Calculated properties

crystal  space group  system  functional  remark  result
non-crystalline SiO₂ carrying 4.1 OH per nm² of surface  -  C atom (in C7H6O; bonded to 3 C) of reacted benzaldehyde (inserted into a surface Si-O bond), θ = 0.69 nm⁻²  PBEsol ΔSCF on r2SCAN+rVV10 geometries  its lab check passed, but had no case like this; one small patch, and a learned potential made the glass; the surface is metastable, as it has a lower form; other products may be lower  core-level C 1s binding energy (from the vacuum level of the adsorbate-free surface, calibrated to one measured line) 290.33 eV
p(2×2) asymmetric-dimer reconstruction of clean Ge(100)  -  N atom (bonded to 2 C, and to Ge of the surface) of intact adsorbed pyridine, θ = 0.78 nm⁻²  r2SCAN+rVV10  -  bond length N-C 1.34 Å; bond length N-Ge (to the surface) 2.04 Å; height above the adsorbate-free surface's top heavy atom 1.2 Å
freestanding (001)-oriented Hf₀.₅Zr₀.₅O₂ thin film 6 cation layers thick, cut from the ferroelectric orthorhombic Pca2_1 phase  -  2 OH⁻ attached to the positive polar surface and 2 H⁺ to the negative one per 53 Å², 1×2 in-plane supercell, polar c axis, Hf planes alternating with Zr planes  PBEsol on r2SCAN+rVV10 geometries  not checked against measurements  surface energy (mean of both faces, relative to the crystal and free H2O at 0 K) 1.12 J/m2; energy relative to the bulk monoclinic (P21/c) phase and free H2O at 0 K 364.8 meV per cation; energy of the crystal that it was cut from relative to the bulk monoclinic (P21/c) phase 55.8 meV per cation
Mo(CO)₃* on Si-terminated Mo₃Si(110)  -  -  rev-vdW-DF2  -  shortest bond from adsorbate Mo to surface Si 2.61 Å; shortest bond from adsorbate Mo to surface Mo 2.70 Å; Mo-C bond length within the adsorbate 2.01 Å; C-O bond length within the adsorbate 1.16 Å
NH₂/NH-terminated amorphous Si₃N₄ (4.3 NH₂/nm², 4.3 NH/nm²)  -  reaction RuO4 → RuO4* (in which the surface's Si-N bond parts) at a full inhibitor layer of hexafluoroacetylacetone (enol) (bound by Hhfac + NH2* → C5HO2F6* + NH3; 1.7 per nm²), less one molecule per cell,, 1.16 nm² supercell  r2SCAN+rVV10  not checked against measurements; a structure isn't fully relaxed; from a constrained structure, not a true saddle; its edge-sharing tetrahedra may be unusually reactive; one patch of a glass that a learned potential made; the slab has a lower form  transition-state energy (relative to the separated reactants) 2.43 eV; activation barrier (from the adsorbed state) 3.21 eV; shift of the transition-state energy by the inhibitor (inhibited less uninhibited surface, each at its best site) 2.02 eV
gaseous Ru(allyl)I  -  name: (allyl)iodoruthenium  binary-encounter-Bethe (BEB) theory on Hartree-Fock orbitals with an ωB97M-V threshold  not checked against measurements; Hartree-Fock's electronic state may differ from DFT's  total electron-impact ionization cross section at 10 eV 0.796 Å²; total electron-impact ionization cross section at 12 eV 2.28 Å²; total electron-impact ionization cross section at 15 eV 4.79 Å²; total electron-impact ionization cross section at 20 eV 8.56 Å²; total electron-impact ionization cross section at 30 eV 13.5 Å²; total electron-impact ionization cross section at 50 eV 17.1 Å²
HfSiO4  I41/amd  vacancy of Hf, charge +2, spin 1, about C2 symmetry  PBEsol on HSE06 geometries  the state is in doubt  net spin on all the Hf atoms -0.02 electrons; net spin on all the O atoms 2.04 electrons; net spin on all the Si atoms -0.01 electrons
gaseous ZnHF  -  name: fluorohydridozinc  ωB97M-V//ωB97X-D3(BJ)  -  H 1s share of the orbital emptied by vertical ionization 60 %; Zn 4s share of the orbital emptied by vertical ionization 19 %; F 2p share of the orbital emptied by vertical ionization 16 %; root-mean-square radius of the orbital emptied by vertical ionization 1.5 Å
amorphous indium gallium zinc oxide with an atomic ratio of In:Ga:Zn = 2:2:1  -  O atom (neighbours Ga at 1.95 Å (which has 6 O), In at 2.12 Å (5 O), Zn at 2.18 Å (5 O), In at 2.27 Å (5 O); 2.4 Å from the defect) at interstitial H (charge -1; as H on metal; nearest metals Zn at 1.8 Å, In at 1.8 Å, Ga at 2.5 Å, Ga at 3.1 Å and In at 3.2 Å)  r2SCAN ΔSCF  not checked against measurements; a learned potential made the glass; usually not the lowest form at this charge; without the cell's charged background, about 0.2 eV higher per unit of positive charge  core-level O 1s binding-energy shift (relative to its element's mean in the defect-free film) -0.55 eV
gaseous SiHFBr  -  name: bromofluorosilyl radical  CCSD(T)//ωB97X-D3(BJ)  -  adiabatic ionization energy 7.89 eV
pseudomorphic Ti on bare WC(0001), ending in W  -  -  RPBE  the same calculation in r2SCAN+rVV10 missed its lab check on wetting  energy per atom to add monolayer 1 from the unstrained bulk metal (negative if it wets) -0.26 eV; energy per atom to add monolayer 2 from the unstrained bulk metal 0.01 eV; energy per atom to add monolayer 3 from the unstrained bulk metal 0.06 eV; change in surface energy from the first monolayer, against the bulk metal -0.57 J/m²; binding energy per atom of the first monolayer against free atoms (positive if bound) 5.07 eV
anatase TiO2  I41/amd  Bi on Ti's site, charge +1, atom: Ti with 6 O at 1.92 to 2.00 Å, 4.9 Å from the defect  r2SCAN ΔSCF  such values missed their lab check, which had only other elements  core-level Ti 2p binding-energy shift (relative to the perfect crystal) 0.08 eV; initial-state part of the Ti 2p shift (relative to the perfect crystal) 0.08 eV; final-state (screening) part of the Ti 2p shift (relative to the perfect crystal) 0.00 eV
bare Au(111) surface  -  ordered monolayer of the carboxylic acid C5H10O2 (R-COOH → RCOO* + ½ H2, R = butyl), packing density 4.58 molecules/nm², 1 per supercell  rev-vdW-DF2  this kind of calculation missed its lab check; such changes were mostly too negative; without the herringbone reconstruction  change in work function on coating -0.90 eV
clean Cu(111) surface  -  one impact of a neutral 25 eV H atom, normal impact on a slab at 0 K, aimed 0.1 Å away from the topmost Cu, with a top Cu atom 0.10 Å off the incident axis and another Cu, 2.1 Å deep, 1.36 Å off it, taken when the force acting on the projectile is strongest  DFT (r2SCAN)  not checked against measurements; the pseudopotentials make the closest collision's repulsion too high; one trajectory, not a mean; leaves out the loss to the electrons, which may be larger  potential energy (relative to the slab at rest and the projectile far away) 24.31 eV
anatase-type TiO₂ with Ti-site co-doping by 1 Al and 1 Sb per 8 formula units  -  most stable of the configurations tested, unstressed  HSE06 on r2SCAN+rVV10 geometries  the same calculation in r2SCAN+rVV10 missed its lab check; these methods wrongly put other TiO2 phases below rutile  energy relative to the rutile phase -29.7 meV per formula unit
sp²-bonded amorphous BN  -  one Ne atom, closest guest–host pair Ne···N at 2.33 Å, in one cell's bottleneck, bounded by a ring of 7 B plus 7 N and centred 1.63 Å from the nearest atom of the glass without the guest  r2SCAN on r2SCAN+rVV10 geometries  not checked against measurements; the glass is a bond-switching model; bonds of the glass change  barrier to permeation (highest point of the easiest path through the glass, relative to the free gas) 1.71 eV; barrier to diffusion (highest point of the easiest path through the glass, relative to the lowest site) 1.79 eV
a-Ga-Zn-O (cation ratio Ga:Zn = 1:1)  -  Ga atom (neighbours O at 1.87, 1.91, 1.93, 2.06 and 2.11 Å; nearest metal Zn at 2.91 Å; 2.4 Å from the defect) at an O vacancy holding one H (charge 0; as H on metal; the missing O was bonded to 2 Ga and 2 Zn; nearest metals Zn at 1.9 Å, Zn at 2.0 Å, Ga at 2.4 Å, Ga at 2.4 Å and Zn at 3.1 Å)  DFT (r2SCAN)  a learned potential made the glass; this form is never the stable one in HSE06  net s spin on the atom (in its PAW sphere) 0.003 electrons; net p spin on the atom (in its PAW sphere) 0.004 electrons; net d spin on the atom (in its PAW sphere) 0.004 electrons
surface dissociation step CH₃NC(CH₃)NCH* + * → CH₃NC(CH₃)NC* + H* on Co/Si-terminated CoSi(100)  -  -  optB88-vdW//rev-vdW-DF2  the same calculation in rev-vdW-DF2 missed its lab check; the saddle has no imaginary mode on a rigid slab; a much lower path may exist  activation barrier from the adsorbed reactant 1.16 eV
amorphous InGaZnO₄  -  O atom (bonded to 1 In, 1 Ga and 2 Zn; 3.28 Å from the defect) at interstitial H (charge +1; as a hydroxyl; nearest metals Zn at 2.5 Å, Ga at 2.5 Å, In at 2.6 Å, In at 3.4 Å and In at 3.4 Å)  LAK on r2SCAN geometries  such values missed their lab check; a learned potential made the glass  quadrupole coupling C_Q of ¹⁷O 3.39 MHz
reaction N2H4* → 2 NH2* on Mo(110) precovered with 1.1 PhEt per nm²  -  1.75 nm² cell, PhEt: ethylbenzene  harmonic transition-state theory on rev-vdW-DF2  this method missed its lab check on clean surfaces' barriers; any barrier to entering the layer is left out  log10 of the reaction probability per collision from the gas (300 °C, if the layer doesn't block it) 0.0
gas-phase reaction TeEt2 + HF → TeEtF + C2H6  -  -  PBE0-D3(BJ)  not checked against measurements; the barrier from the reactants' complex may be much higher  activation enthalpy at 298 K (one step, from separated reactants) 201.4 kJ/mol; activation entropy at 298 K and 1 bar (one step, from separated reactants) -136 J/(mol K)
wurtzite AlN with Ga on 16.7% of the cation sites and Lu on 16.7% of the cation sites  -  stress-free, one quasi-random Al32Ga8Lu8N48 cell  r2SCAN+rVV10  not checked against measurements  lattice constant a 3.218 Å; lattice constant c 5.090 Å
hydroxylated monoclinic ZrO2(-111), with 4.5 bridging OH per nm²  -  surface Zr atom (bonded to 6 O, and to O of the adsorbate; 1.3 Å below the adsorbate-free surface's top heavy atom) beside the adsorbed product of the step O-HfCl3* + H2O → O-HfCl2(OH)* + HCl (earlier: HfCl4 binds at O-H and loses Cl as HCl), coverage 0.75 per nm²  r2SCAN ΔSCF on r2SCAN+rVV10 geometries  its lab check passed, but had no case like this; its calibration, in a metal, may not carry over; the product may have lower forms; less sure for a transition metal in a compound  core-level Zr 3d5/2 binding energy (from the vacuum level of the adsorbate-free surface, calibrated to one measured line) 186.20 eV
O⁻ + CS⁺ ion-pair channel of gas-phase COS under electron impact  -  -  ωB97M-V//ωB97X-D3(BJ)  not checked against measurements  thermochemical threshold energy at 0 K 16.97 eV
adlayer of acac on Al-terminated θ-CuAl2(001)  -  1.46 nm² cell, acac: acetylacetonate  optB88-vdW//rev-vdW-DF2  not checked against measurements; the surface itself rearranges; lies above a mixture of thinner and denser layers in rev-vdW-DF2  mean formation energy per adsorbate (2.1 per nm², against CH4(g), H2O(g) and H2(g)) 2.11 eV
reaction SnH(NH₂)(g) + e⁻ → Sn(NH₂)⁻(g) + H(g)  -  -  r2SCAN-D4//ωB97X-D3(BJ)  not checked against measurements  thermochemical threshold energy at 0 K 1.95 eV
dimerized (100) face of Si₀.₅Ge₀.₅, each dimer carrying OH on its silicon atom and H on its germanium atom, with the OH groups zigzagging from side to side along the row  -  surface Ge atom (bonded to H and 2 Ge, and to C of the adsorbate; 1.4 Å below the adsorbate-free surface's top heavy atom) beside reacted acetylacetone (enol) (inserted into a surface Ge-Si bond), θ = 0.82 nm⁻²  r2SCAN+rVV10  one random arrangement of the alloy; other products may be lower  bond length Ge-H 1.54 Å; shortest bond length Ge-Ge 2.43 Å; longest bond length Ge-Ge 2.45 Å; bond length Ge-C (to the adsorbate) 2.04 Å
(0001) surface of fluorinated α-Al₂O₃, 15.3 F atoms/nm²  -  reaction Al* + F* + H(Me2amd)(g) → Al(Me2amd)* + HF(g) (Me2amd = N,N'-dimethylacetamidinate) at a top Al atom (originally bonded to 3 O and 3 F), 1.37 nm² surface cell  ωB97M-V//r2SCAN+rVV10  not checked against measurements  reaction energy of the ligand's uptake 2.09 eV
electron-attachment-induced cleavage of vapor-phase IrCl₃Br into neutral IrCl₂Br and the atomic chlorine anion  -  -  ωB97M-V//ωB97X-D3(BJ)  not checked against measurements; a ground state's spin is unsure  thermochemical threshold energy at 0 K -1.53 eV
O–O bond breaking (O₂* → 2 O*) on Rh(111) at an acac precoverage of 1.3 per nm²  -  1.57 nm² cell, acac: acetylacetonate  r2SCAN+rVV10//rev-vdW-DF2  not checked against measurements; the slab's lower magnetic state isn't used  reaction energy (each species adsorbed separately) -2.82 eV
the aqueous conversion of [Ga(HCO3)(OH)(H2O)4]⁺ (octahedral, singlet, ligand bound by 1 O, protonated at O) to [Ga(HCO3)(OH)(H2O)3]⁺ (octahedral, singlet, ligand bound by 2 O, protonated at O)  -  balanced by liquid water; ligand, in any protonation state: carbonate  PBE0-D3(BJ)/SMD//B3LYP-D4 with no outer waters  not checked against measurements  standard Gibbs energy change at 25 °C 8.6 kJ/mol
amorphous indium gallium zinc oxide with an atomic ratio of In:Ga:Zn = 1:2:1  -  O atom (neighbours Ga at 1.91 Å (which has 5 O), Ga at 1.94 Å (4 O), Zn at 2.04 Å (4 O), In at 2.14 Å (6 O)), defect-free, melt-quenched sample 4  DFT (r2SCAN)  not checked against measurements; a learned potential made the glass  initial-state O 1s binding-energy shift (relative to its element's mean in the defect-free film) 0.71 eV